DFT results

Compound  Functional  Remark  Exchange-mediated step-descent rate per path, 250 °C [s⁻¹]  Exchange-mediated step-descent rate per path, 400 °C [s⁻¹]
single Cu adatom at a B-type step on Cu(111) with 50% Al in the edge row, at every other site  transition-state theory on PBEsol with r2SCAN+rVV10's prefactor  the same calculation in r2SCAN+rVV10 missed its lab check on barriers; the added element's arrangement is assumed; the prefactor is assumed, and may be tenfold off; only a scale, as the barrier is under 3 kT  2.2e+11  3.6e+11